Q: What does HSE06 give for BaPdAs (P-6m2)?
A: The heat of formation is -1.11 eV atom⁻¹.

Task: estimate the PBEsol result for BaSrTe2 (R3m).
Answer: heat of formation -1.71 eV atom⁻¹

Q: What does r2SCAN give for Fe3GaSn2 (P6/mmm)?
A: The heat of formation is 0.00 eV atom⁻¹.

Q: What does OFR2 give for Cd2Zn4Se3Te3 (P3m1)?
A: The heat of formation is -0.56 eV atom⁻¹.